compound & symmetry & case & method & remark & result \\
\hline
gaseous Re(OH)4⁻ & - & triplet, anion of: tetrahydroxorhenium & ωB97X-D3(BJ) & a ground state's spin is unsure & ZPE 1.443 eV \\
amorphous SiO2 with 4.1 Si-CH3 per nm² & - & C atom (bonded to 3 H and N; one of 2 alike) of intact adsorbed 1,3-dimethylimidazol-2-ylidene, coverage 0.69 per nm² & PBEsol ΔSCF on r2SCAN+rVV10 geometries & not checked against measurements; one small patch, and a learned potential made the glass & core-level C 1s binding-energy shift (relative to C bonded to 3 H and N in gaseous IMe) -0.55 eV \\
OH-terminated amorphous TiO$_{2}$ (4.1 OH nm⁻²) & - & reaction O-H* + MoF6 → O-MoF5* + HF (with that O pulled off the surface in the product's settled form), lateral cell area 1.46 nm², under 10 Pa of gas & transition-state theory on HSE06-D3(BJ)//r2SCAN+rVV10 & r2SCAN+rVV10 missed its lab check on sticking probabilities; a higher saddle may lie on the way; an unconfirmed saddle; one patch of a glass that a learned potential made; with estimated vibrations & log10 of the net turnover frequency in s⁻¹ at 150 °C, neglecting competing reactions 2.1; log10 of the net turnover frequency in s⁻¹ at 250 °C, neglecting competing reactions 1.7; log10 of the net turnover frequency in s⁻¹ at 350 °C, neglecting competing reactions 1.4; log10 of the net turnover frequency in s⁻¹ at 450 °C, neglecting competing reactions 1.3 \\
H-covered Si(001)-2×1 & - & reaction H* + H* → H2(g) (recombinative desorption) with one atom from each of two neighbouring top atoms that aren't dimerised (SiH-H and SiH-H), 2.36 nm² cell & ωB97M-V//r2SCAN+rVV10 & not checked against measurements & energy of reaction to the separated products 0.33 eV; ΔE$_{rxn}$ (adsorbed products, before desorption) 0.28 eV; desorption energy E$_{des}$ (gaseous product) 0.05 eV \\
wurtzite AlN & - & Ce on the Al site (Ce$_{Al}$), charge state +1, free-carrier scattering neglected, defect concentration 1 × 10²⁰ cm⁻³, directionally averaged & r2SCAN + T-matrix and Boltzmann transport & this method missed its lab check on dopants that give free carriers; the defect's scattering is probably a little low & phonon thermal conductivity at room temperature with defect-induced force-constant changes but no mass difference 138 W/m-K \\
interstitial O in amorphous InGaZnO4 & - & at a site where it rests at charge 0 as a peroxide ion, with O bonded to In at 2.24 Å, In at 2.25 Å, In at 2.30 Å, and O bonded to Ga at 2.09 Å, Ga at 2.32 Å & HISS & a learned potential made the glass; not checked against measurements, and a related check on crystals missed; a single hole may be bound too weakly; one site in one model & effective electron–electron correlation energy U 0.07 eV \\
h-BN & P63/mmc & C on B's site, at the measured lattice, charge 0, spin 1/2, about C3v symmetry, nucleus: N with 3 B at 1.44 to 1.45 Å, 2.89 Å from the atom with the most spin, mean of 3 alike & r2SCAN on HSE06 geometries & in a test radical the isotropic part was over 25% off the all-electron value & ¹⁴N isotropic hyperfine coupling constant 0.41 MHz; axial part b of the ¹⁴N hyperfine interaction (A∥ = a$_{iso}$ + 2b) 0.62 MHz \\
gaseous CrS2 & - & name: chromium disulfide & B2GP-PLYP-D3(BJ)//ωB97X-D3(BJ) & not checked against measurements & vertical photodetachment energy of the anion 4.12 eV \\
MgF2(110) & - & reaction Mg(CH3)2* → Mg vacancy + Mg(CH3)2(g) at a top Mg atom (originally bonded to 5 F), 1.58 nm² cell & rev-vdW-DF2//r2SCAN+rVV10 & not checked against measurements & E$_{des}$(etch product) 2.51 eV \\
gaseous MoEtCl & - & name: chloro(ethyl)molybdenum & ωB97M-V without VV10//ωB97X-D3(BJ) & not checked against measurements & electronic contribution to the mean static polarizability 12.7 Å^3 \\
TiN(100) (clean surface) & - & reaction Ru(EtCp)(dmpd) → Ru(dmpd)* + EtCp* (Ru(EtCp)(dmpd) = (2,4-dimethylpentadienyl)(ethylcyclopentadienyl)ruthenium) at a full inhibitor layer of aniline (bound by aniline → C6H6N* + ½ H2; 4.5 per nm²), lateral cell area 1.78 nm², under 10 Pa of gas & transition-state theory on optB88-vdW//r2SCAN+rVV10 & not checked against measurements; a structure isn't fully relaxed; a surface atom is drawn up, over an unknown barrier; from a constrained structure, not a true saddle; its electronic state is in doubt; with estimated vibrations & activation energy for reaction out of the adsorbed state from the Arrhenius equation at 250 °C 5.49 eV; log k (base 10, k in s⁻¹) for the surface reaction from the adsorbed state at 250 °C -39.0; log10 γ (γ = reaction probability per collision) at 250 °C -52.3 \\
amorphous Si3N4 with 4.3 NH2 and 4.3 NH per nm² & - & inhibitor layer of phenol (bound by phenol → C6H5O* + H*, opening a bond of the surface), 1.16 nm² cell & r2SCAN+rVV10 & this method missed its lab check on layers' densities and losses; one patch of a glass that a learned potential made; sensitive to the site; the slab has a lower form & saturation density of molecules, until sites are exhausted or further molecules bind over 0.6 eV more weakly than the first 1.7 molecules per nm² \\
the reaction Ta((CH3)3CN)(N(CH3)2)3(g) + 2 SiHCl3(g) → TaSi2(s) + CH3C(CH2)CH3(g) + 2 CH3NCH2(g) + 2 HCN(g) + 3/2 H2(g) + 6 HCl(g) & - & - & CCSD(T) with measured sublimation enthalpies and rev-vdW-DF2's formation energy of the solid & - & ΔH(298 K) of reaction 9.75 eV \\
Hf$_{2}$Si & I4/mcm & vacancy-mediated Si self-diffusion jump, 2.59 Å hop along (0, 0, -0.5) in fractional coordinates & GGA-PBEsol & not checked against measurements & forward hop barrier 1.64 eV \\
HfO$_{2}$ & Pca2$_{1}$ & Ag interstitial defect (Ag$_{i}$) & r2SCAN with HSE06 band edges & a lower state may be missing; the carriers may be the host's own & zero-phonon line for hole capture in charge state -1 4.12 eV; relaxation energy E$_{rel}$ (hole capture, initial charge -1) 0.99 eV; average phonon energy for hole capture in charge state -1 57 meV; lower-bound Huang-Rhys factor for capture of a hole by the defect with charge -1 17.5; classical nonradiative hole-trapping barrier (defect charge -1 before capture) 2.46 eV; emission FWHM at room temperature for hole capture in charge state -1 0.63 eV \\
amorphous In-Ga-Zn-O (In:Ga:Zn = 1:3:2) & - & O atom (bonded to 2 Ga and 2 Zn; 3.49 Å from the defect) at an O vacancy (charge +2; the missing O was bonded to 2 In and 1 Zn; nearest metals In at 2.2 Å, In at 2.5 Å, Zn at 2.7 Å, Ga at 3.4 Å and Ga at 3.5 Å) & LAK on r2SCAN geometries & such values missed their lab check; a learned potential made the glass; includes a lasting rearrangement of the glass & ¹⁷O C_Q -2.26 MHz \\
Rh(111) (clean surface) & - & C atom (bonded to 3 F and C; C-F 1.34 to 1.35 Å, C-C 1.51 Å) of intact adsorbed hexafluoroacetylacetone (enol), coverage 1.01 × 10¹⁴ cm⁻² & r2SCAN on r2SCAN+rVV10 geometries & - & Bader atomic charge q(C) in the electronic ground state 1.82 e; Bader charge on core-ionised C, counting the hole's positive charge 0.82 e; Bader electrons gained by the adsorbate upon core-hole creation (overestimates the charge transfer) 0.64 \\
wurtzite GaN & P63mc & Ni on Ga's site, charge -1, spin 1, about C1 symmetry, nucleus: Ga with 4 N at 1.90 to 1.96 Å, 3.15 Å from the atom with the most spin & r2SCAN on HSE06 geometries & the isotropic part lacks core polarization; in a test radical the isotropic part was over 25% off the all-electron value & Fermi contact term for ⁶⁹Ga 16.8 MHz; ⁶⁹Ga anisotropic hyperfine parameter b (A∥ = a + 2b) 1.05 MHz \\
O-vacancy defect in an a-Ga-Zn-O film composition of Ga:Zn = 1:5 (atomic) & - & simulation cell of 150 atoms, sample ID 4 & HISS + transition-state theory with r2SCAN prefactors & a learned potential made the glass; not checked against measurements; the highest saddle's energy is only estimated & log10 defect diffusivity (cm²/s), 100 °C, E$_{F}$ at conduction band minimum, trapping at q = 0 -34.4; log10 defect diffusivity (cm²/s), 200 °C, E$_{F}$ at conduction band minimum, trapping at q = 0 -27.1; log10 defect diffusivity (cm²/s), 300 °C, E$_{F}$ at conduction band minimum, trapping at q = 0 -22.4; log10 defect diffusivity (cm²/s), 400 °C, E$_{F}$ at conduction band minimum, trapping at q = 0 -19.1 \\
two-step (AB) thermal ALD of Ir on single-crystal Ir(111), A = IrH(PF$_{3}$)$_{4}$, B = CH$_{3}$OH & - & doses: 10 Pa for 2 s then 100 Pa for 10 s, with 5 s purges & a mean-field microkinetic model on rev-vdW-DF2 (worse than guessing on published processes) & this model missed its lab check; no growth of Ir, with solid C favoured; that may be false, as this functional puts deposition too far uphill & net Ir loading per cycle at T = 100 °C 0.00 atoms/nm²; net Ir loading per cycle at T = 300 °C 0.00 atoms/nm² \\
one Cl atom on free-standing monolayer h-BN with a divacancy & - & at the transition state for passing through & r2SCAN+rVV10 & bonds of the sheet break open & distance to the membrane center plane 0.00 angstrom; atoms-in-molecules (Bader) charge of the chlorine atom -0.75 e; magnetic moment in the PAW sphere of Cl 0.00 μB; nearest-neighbor distance from guest Cl to sheet B 1.76 angstrom; maximum atomic displacement Δr$_{max}$ within the membrane 0.60 angstrom; sheet distortion energy ΔE$_{dist}$ 1.02 eV \\
reaction Co(iPr-dad)* → Co* + iPr-dad* on Si-terminated CoSi2(111) & - & iPr-dad: 1,4-diisopropyl-1,4-diazabutadiene & r2SCAN+rVV10//rev-vdW-DF2 & the same calculation in rev-vdW-DF2 missed its lab check; the saddle has no imaginary mode on a rigid slab; the surface itself rearranges; a much lower path may exist; DFT didn't follow the whole path & intrinsic activation energy of the surface step, from the adsorbed reactant 1.67 eV \\
fluorinated α-Al$_{2}$O$_{3}$ (0001) surface with an F coverage of 10.2 nm⁻² & - & reaction Al* + 3 F* + 3 HCl(g) → Al vacancy + AlCl3(g) + 3 HF(g) at a top Al atom (originally bonded to 3 F and 3 O), 1.37 nm² cell of a rebuilt version of the surface & HSE06-D3(BJ)//r2SCAN+rVV10 & r2SCAN+rVV10 missed its lab check on which materials etch; the starting site has a lower form; the surface has many rebuilt forms, and lower ones may exist & overall energy of reaction per atom etched 5.00 eV \\
gas-phase reaction ScCl3(OH2) → ScCl3 + H2O & - & - & a collision-limit estimate on ωB97M(2)//PBE0-D3(BJ) & not checked against measurements & log10(k∞,max/s⁻¹) at 200 °C 2.9; log10(k∞,max/s⁻¹) at 300 °C 5.2; log10(k∞,max/s⁻¹) at 400 °C 6.8 \\
Si-rich hydrogenated amorphous silicon nitride (a-SiN:H, 13 at.% H, Si$_{52}$N$_{56}$H$_{16}$ supercell) & - & reaction Si-N + HF → Si-F + H-N of one molecule with one Si-N bond, one site selected for a low TS, d(Si–N) = 1.75 Å, neighbors: 3 N + 1 Si (attacked Si), 3 Si (leaving N), ∠Si–N–Si = 113°, 116° from this bond & r2SCAN on r2SCAN+rVV10 geometries & not checked against measurements; the glass is a bond-switching model & energy of the pre-reaction complex relative to the gas-phase molecule and the bare glass -0.62 eV \\
clean (0001) surface of cobalt in comparison with amorphous HfO$_{2}$ bearing 6.7 OH per square nanometer & - & initial uptake of MoO2Cl2 after the inhibitor acetylacetone (enol) (100 Pa; a full layer wherever it stays), precursor supplied at 10 Pa & transition-state theory on rev-vdW-DF2//r2SCAN+rVV10 (no better than guessing on published processes) & this method missed its lab check on sticking probabilities; first steps on ideal surfaces, not a film's selectivity; one patch of a glass that a learned potential made; the limits are for a further step that takes 1 s or no time; this approach missed its lab check on selectivity; uptake on Co(0001) is rough; uptake on HfO2 is rough & lower bound on the orders of magnitude by which uptake is faster on Co(0001) than on HfO$_{2}$ at 250 °C -3.9; upper limit of log10(R_Co(0001)/R_HfO$_{2}$) for uptake at 250 °C 3.6 \\
a-InGaO (In:Ga = 1:5) & - & Ga atom (bonded to 4 O; 2.98 Å from the defect) at interstitial H (charge -1; as a hydroxyl; nearest metals Ga at 2.3 Å, Ga at 2.4 Å, In at 2.6 Å, Ga at 2.8 Å and Ga at 3.0 Å) & r²SCAN & not checked against measurements; a learned potential made the glass; metals trap two of the electrons, and in HSE06 such forms are almost never as stable as charge +1; without the cell's charged background, about 0.2 eV higher per unit of positive charge; with the core hole its sign may differ & ΔE$_{B}$(Ga 1s, initial state) with respect to the pristine-film Ga average 0.34 eV; Ga 1s binding energy shift in the initial-state approximation, relative to the same atom without the defect -0.15 eV \\
uncharged aqueous species [WO$_{2}$(C$_{2}$H$_{4}$O$_{2}$)(OH)$_{2}$(H$_{2}$O)] & - & distorted octahedral, singlet, ligand bound by 1 carboxyl O, protonated at carboxyl O; ligand, in any protonation state: acetate & ωB97M-V/SMD//B3LYP-D4 with no outer waters & - & Wiberg bond index (WBI) for W–O(carboxyl) 0.20; lowest W–oxo Wiberg bond index 1.48; highest W–oxo Wiberg bond order 1.71; Wiberg index W_W–OH 0.78; WBI for the W–O$_{water}$ bond 0.23 \\
Ti(N(CH3)2)2(C2H4)Cl adsorbed on Al-terminated Al3Ti(110) & - & - & RPBE//rev-vdW-DF2 & the same calculation in rev-vdW-DF2 missed its lab check & formation energy (reference states: Ti(s), CH$_{4}$(g), NH$_{3}$(g), HCl(g), H$_{2}$(g)) 4.78 eV \\
non-crystalline Na$_{2}$Si$_{2}$O$_{5}$ & - & reaction Na-O + H2O → Na-OH + H-O of one molecule with one Na-O bond, attack at Na in 6-fold O coordination, breaking a typical 2.2 Å bond to O, which has 1 Si and 3 Na nearest neighbors and bond angles of 93°, 103° and 124° with that bond & rev-vdW-DF2 on r2SCAN+rVV10 geometries & barely checked against measurements; a learned potential made the glass; other bonds change too; probably about 0.2 eV too low, to judge by coupled cluster on molecules; the search is unsure in glasses with a metal; the attacked bond doesn't fully break & TS energy (relative to the isolated molecule and bare glass) 0.59 eV \\
dissociation of adsorbed SiH$_{3}$OH into adsorbed SiH$_{2}$OH and H on Ru(10-15) & - & - & harmonic transition-state theory on RPBE//rev-vdW-DF2 & a bond is so stretched that an adsorbate may be little more than its pieces; it probably has a faster way to split; no saddle, as the path falls straight to the products; a reactant or product has no intact minimum & log10 of the backward rate constant in site⁻¹ s⁻¹ at 300 °C and unit coverages 10.7 \\
H:Si$_{0.5}$Ge$_{0.5}$(100)-2×1 with both atoms of every dimer singly H-terminated & - & band of the Si-H stretch of SiH bonded to two Ge and Si (one mode per cell) at the reacting site before the step Si-H* + MoO2Cl2 → Si-MoO2Cl* + HCl, lateral cell size 1.2 nm² & rev-vdW-DF2 & one random arrangement of the alloy & harmonic frequency 2079 cm⁻¹ \\